| Crystal | Case | Theory | Remark | Result |
|---|---|---|---|---|
| α-cristobalite SiO2(101) with 4.9 F per nm² | recoil ejection of Si from the surface, kick along the outward normal to the Si atom, which has 4 Si-O bonds to the surface and lies 2.44 Å below the highest atom, 1.63 nm² cell at 0 K | PBEsol on r²SCAN geometries | not checked against measurements | single-point removal energy of neutral Si with no geometry optimization 21.97 eV |
| initially bare amorphous HfO2, then modified (added HF: 15.1 per nm²) | recoil ejection of HfF3 from the surface, kick along the outward normal to the group HfF3 as a whole, which has 3 Hf-F bonds to the surface and whose Hf lies 1.54 Å below the highest atom, 1.19 nm² cell at 0 K | RPBE on r²SCAN geometries | not checked against measurements; a learned potential made the glass | neutral HfF₃ removal energy at frozen geometry 9.08 eV |